Simulation summary

non-crystalline In-Zn oxide of metal composition In:Zn = 1:5, O atom (bonded to 4 Zn; 3.16 Å from the defect) at an O vacancy (charge +2; the missing O was bonded to 1 In and 3 Zn; nearest metals Zn at 1.7 Å, Zn at 1.9 Å, Zn at 2.5 Å, In at 2.7 Å and Zn at 3.3 Å) / LAK on r²SCAN geometries (remark: such values missed their lab check; a learned potential made the glass; includes a lasting rearrangement of the glass; the sign means little, as η is near 1) / ¹⁷O quadrupolar coupling constant C_Q: -2.99 MHz
non-crystalline In-Ga oxide of metal composition In:Ga = 3:1, O atom (bonded to 3 In and 1 Ga; 3.14 Å from the defect) at an O vacancy (charge +2; the missing O was bonded to 2 In and 2 Ga; nearest metals Ga at 2.0 Å, Ga at 2.1 Å, In at 2.6 Å, In at 2.7 Å and In at 3.6 Å) / r2SCAN meta-GGA (remark: such values missed their lab check; a learned potential made the glass; the sign means little, as η is near 1) / ¹⁷O quadrupolar coupling constant C_Q: -1.47 MHz / EFG tensor asymmetry: 0.95
amorphous InGaZnO_x (In/Ga/Zn molar ratio 2/1/2), O atom (bonded to 3 In and 1 Ga; 3.77 Å from the defect) at interstitial H (charge -1; as a hydroxyl; nearest metals Ga at 2.3 Å, Ga at 2.5 Å, Ga at 2.6 Å, Zn at 2.6 Å and In at 2.6 Å) / HSE06 on r²SCAN geometries (remark: such values missed their lab check; a learned potential made the glass; metals trap two of the electrons, and in HSE06 such forms are almost never as stable as charge +1; includes a lasting rearrangement of the glass) / ¹⁷O quadrupolar coupling constant C_Q: 2.64 MHz
non-crystalline In-Ga oxide of metal composition In:Ga = 1:5, O atom (neighbours Ga at 1.85 Å (which has 3 O), Ga at 1.92 Å (4 O), Ga at 2.05 Å (5 O); 2.36 Å from the defect) at an O vacancy holding one H (charge +1; as H on metal; the missing O was bonded to 3 Ga; nearest metals Ga at 1.7 Å, Ga at 2.1 Å, Ga at 2.2 Å, Ga at 3.4 Å and Ga at 3.6 Å) / LAK on r²SCAN geometries (remark: such values missed their lab check; a learned potential made the glass; the structure isn't a minimum in HSE06) / ¹⁷O quadrupolar coupling constant C_Q: 6.33 MHz / EFG tensor asymmetry: 0.71
amorphous Ga<sub>2</sub>O<sub>3</sub>, O atom (bonded to 3 Ga; 2.32 Å from the defect) at an O vacancy with one H 2.4 Å away (charge -1; as H on metal; the missing O was bonded to 4 Ga; the metals nearest to the vacant site are Ga at 1.2 Å, Ga at 1.5 Å, Ga at 3.2 Å, Ga at 3.4 Å and Ga at 3.4 Å) / r2SCAN meta-GGA (remark: such values missed their lab check; a learned potential made the glass; metals trap two of the electrons) / ¹⁷O quadrupolar coupling constant C_Q: 2.42 MHz / EFG tensor asymmetry: 0.44
amorphous In-Ga oxide (In:Ga = 1:2), O atom (bonded to 1 In and 2 Ga; 2.92 Å from the defect) at an O vacancy holding two H (charge 0; as two H on metals; the missing O was bonded to 1 In and 2 Ga; nearest metals Ga at 2.0 Å, Ga at 2.2 Å, In at 2.3 Å, Ga at 2.8 Å and Ga at 3.5 Å) / r2SCAN meta-GGA (remark: such values missed their lab check; a learned potential made the glass) / ¹⁷O quadrupolar coupling constant C_Q: 5.52 MHz / EFG tensor asymmetry: 0.02
amorphous In-Zn oxide (In:Zn = 2:1), O atom (bonded to 4 In; 2.56 Å from the defect) at an O vacancy holding two H (charge +2; as one H on metal and a hydroxyl; the missing O was bonded to 4 In; nearest metals In at 1.9 Å, In at 2.0 Å, In at 2.4 Å, In at 2.6 Å and In at 3.3 Å) / HSE06 on r²SCAN geometries (remark: such values missed their lab check; a learned potential made the glass; includes a lasting rearrangement of the glass) / ¹⁷O quadrupolar coupling constant C_Q: 1.86 MHz
amorphous InGaZnO_x (In/Ga/Zn molar ratio 1/3/2), O atom (bonded to 2 Ga and 2 Zn; 2.78 Å from the defect) at interstitial H (charge +1; as a hydroxyl; nearest metals Zn at 2.3 Å, Ga at 2.3 Å, Zn at 2.8 Å, Ga at 2.9 Å and Ga at 3.0 Å) / LAK on r²SCAN geometries (remark: such values missed their lab check; a learned potential made the glass; includes a lasting rearrangement of the glass) / ¹⁷O quadrupolar coupling constant C_Q: -2.03 MHz
amorphous In-Ga oxide (In:Ga = 2:1), O atom (bonded to 3 In and 1 Ga at 1.86 to 2.37 Å), defect-free, quenched sample 8 / LAK on r²SCAN geometries (remark: such values missed their lab check; a learned potential made the glass) / ¹⁷O quadrupolar coupling constant C_Q: -2.49 MHz
non-crystalline Ga-Zn oxide of metal composition Ga:Zn = 2:1, O atom (of a hydroxyl; neighbours Ga at 1.85 Å (which has 4 O), Ga at 1.90 Å (4 O); H at 0.996 Å; 1.0 Å from the defect) at interstitial H (charge -1; as a hydroxyl; nearest metals Ga at 2.4 Å, Ga at 2.4 Å, Ga at 2.6 Å, Ga at 2.9 Å and Ga at 3.0 Å) / LAK on r²SCAN geometries (remark: such values missed their lab check; a learned potential made the glass; metals trap two of the electrons; includes a lasting rearrangement of the glass; the sign means little, as η is near 1) / ¹⁷O quadrupolar coupling constant C_Q: 5.73 MHz / EFG tensor asymmetry: 0.91
amorphous InGaZnO_x (In/Ga/Zn molar ratio 1/4/1), O atom (bonded to 1 Ga and 2 Zn at 1.90 to 1.98 Å), melt-quench model no. 3, without defects / LAK on r²SCAN geometries (remark: such values missed their lab check; a learned potential made the glass) / ¹⁷O quadrupolar coupling constant C_Q: 3.54 MHz
amorphous InGaZnO_x (In/Ga/Zn molar ratio 2/3/1), O atom (bonded to 2 In and 2 Ga at 1.87 to 2.41 Å), melt-quench model no. 5, without defects / LAK on r²SCAN geometries (remark: such values missed their lab check; a learned potential made the glass; the sign means little, as η is near 1) / ¹⁷O quadrupolar coupling constant C_Q: 2.55 MHz
amorphous InGaZnO_x (In/Ga/Zn molar ratio 5/1/3), O atom (bonded to 2 In and 1 Zn; 3.06 Å from the defect) at an O vacancy with one H 2.5 Å away (charge -1; as H on metal; the missing O was bonded to 3 In and 1 Zn; the metals nearest to the vacant site are In at 1.6 Å, In at 1.8 Å, Zn at 2.7 Å, In at 2.7 Å and In at 3.3 Å) / r2SCAN meta-GGA (remark: such values missed their lab check; a learned potential made the glass; metals trap two of the electrons, and in HSE06 such forms are almost never as stable as charge +1) / ¹⁷O quadrupolar coupling constant C_Q: 4.46 MHz / EFG tensor asymmetry: 0.40
non-crystalline Ga-Zn oxide of metal composition Ga:Zn = 1:1, O atom (bonded to 1 Ga and 2 Zn; 3.68 Å from the defect) at interstitial H (charge -1; as a hydroxyl; nearest metals Zn at 2.4 Å, Zn at 2.4 Å, Zn at 2.5 Å, Zn at 2.6 Å and Ga at 2.7 Å) / LAK on r²SCAN geometries (remark: such values missed their lab check; a learned potential made the glass; metals trap two of the electrons; includes a lasting rearrangement of the glass) / ¹⁷O quadrupolar coupling constant C_Q: 3.68 MHz
amorphous InGaZnO_x (In/Ga/Zn molar ratio 3/1/1), O atom (bonded to 1 In and 2 Ga; 3.29 Å from the defect) at an O vacancy holding two H (charge 0; as two H on metals; the missing O was bonded to 2 In and 1 Ga; nearest metals In at 1.8 Å, Ga at 2.0 Å, In at 2.9 Å, Zn at 3.1 Å and In at 3.3 Å) / r2SCAN meta-GGA (remark: such values missed their lab check; a learned potential made the glass; includes a lasting rearrangement of the glass) / ¹⁷O quadrupolar coupling constant C_Q: 4.81 MHz / EFG tensor asymmetry: 0.26
amorphous Ga-Zn oxide (Ga:Zn = 1:5), O atom (bonded to 4 Zn; 3.61 Å from the defect) at interstitial H (charge -1; as a hydroxyl; nearest metals Zn at 2.4 Å, Zn at 2.6 Å, Zn at 2.7 Å, Zn at 2.7 Å and Zn at 2.7 Å) / LAK on r²SCAN geometries (remark: such values missed their lab check; a learned potential made the glass; metals trap two of the electrons, and in HSE06 such forms are almost never as stable as charge +1; includes a lasting rearrangement of the glass) / ¹⁷O quadrupolar coupling constant C_Q: 1.80 MHz
amorphous In-Zn oxide (In:Zn = 1:3), O atom (bonded to 4 Zn at 1.92 to 2.16 Å), defect-free, quenched sample 5 / r²SCAN with semicore states (remark: such values missed their lab check; a learned potential made the glass) / ¹⁷O quadrupolar coupling constant C_Q: -2.78 MHz
amorphous InGaZnO_x (In/Ga/Zn molar ratio 1/1/2), O atom (bonded to 1 In, 1 Ga and 1 Zn at 1.80 to 2.25 Å), melt-quench model no. 7, without defects / LAK on r²SCAN geometries (remark: such values missed their lab check; a learned potential made the glass) / ¹⁷O quadrupolar coupling constant C_Q: 4.42 MHz
InGaZnO<sub>4</sub> quenched into the amorphous state at 3 K ps⁻¹, O atom (bonded to 2 In and 2 Ga; 3.96 Å from the defect) at an O vacancy holding two H (charge +2; as one H on metal and a hydroxyl; the missing O was bonded to 2 In and 2 Zn; nearest metals In at 2.1 Å, In at 2.1 Å, Zn at 2.2 Å, Zn at 2.5 Å and Ga at 3.4 Å) / HSE06 on r²SCAN geometries (remark: such values missed their lab check; a learned potential made the glass) / ¹⁷O quadrupolar coupling constant C_Q: -2.42 MHz
non-crystalline In-Zn oxide of metal composition In:Zn = 1:1, O atom (bonded to 3 In; 3.07 Å from the defect) at an O vacancy holding one H (charge -1; as H on metal; the missing O was bonded to 1 In and 2 Zn; nearest metals Zn at 1.8 Å, In at 2.4 Å, Zn at 2.4 Å, In at 3.4 Å and Zn at 3.7 Å) / LAK on r²SCAN geometries (remark: such values missed their lab check; a learned potential made the glass; it may ionize in a larger cell; metals trap two of the electrons, and in HSE06 such forms are almost never as stable as charge +1) / ¹⁷O quadrupolar coupling constant C_Q: 5.42 MHz
amorphous In-Ga-Zn oxide (In:Ga:Zn = 3:2:1), O atom (bonded to 4 In; 3.02 Å from the defect) at an O vacancy holding one H (charge +1; as H on metal; the missing O was bonded to 2 In and 1 Ga; nearest metals Ga at 1.8 Å, In at 2.2 Å, In at 2.3 Å, In at 3.6 Å and Ga at 3.7 Å) / HSE06 on r²SCAN geometries (remark: such values missed their lab check; a learned potential made the glass) / ¹⁷O quadrupolar coupling constant C_Q: 1.42 MHz
amorphous In<sub>2</sub>O<sub>3</sub>, O atom (bonded to 3 In at 2.03 to 2.07 Å), melt-quench model no. 6, without defects / r²SCAN with semicore states (remark: such values missed their lab check; a learned potential made the glass) / ¹⁷O quadrupolar coupling constant C_Q: 5.44 MHz
non-crystalline In-Zn oxide of metal composition In:Zn = 1:2, O atom (bonded to 2 In and 2 Zn; 2.86 Å from the defect) at an O vacancy holding one H (charge +1; as H on metal; the missing O was bonded to 1 In and 3 Zn; nearest metals Zn at 1.9 Å, Zn at 1.9 Å, In at 2.4 Å, Zn at 2.8 Å and In at 3.0 Å) / r2SCAN meta-GGA (remark: such values missed their lab check; a learned potential made the glass; includes a lasting rearrangement of the glass) / ¹⁷O quadrupolar coupling constant C_Q: -3.10 MHz / EFG tensor asymmetry: 0.78
non-crystalline Ga-Zn oxide of metal composition Ga:Zn = 1:2, O atom (bonded to 2 Ga and 2 Zn; to 1 Ga and 2 Zn without the defect; 2.64 Å from the defect) at an O vacancy with one H 2.8 Å away (charge -1; as H on metal; the missing O was bonded to 3 Ga; the metals nearest to the vacant site are Ga at 1.5 Å, Ga at 1.6 Å, Ga at 2.5 Å, Zn at 3.3 Å and Zn at 3.7 Å) / HSE06 on r²SCAN geometries (remark: such values missed their lab check; a learned potential made the glass; metals trap two of the electrons, and in HSE06 such forms are almost never as stable as charge +1) / ¹⁷O quadrupolar coupling constant C_Q: 3.30 MHz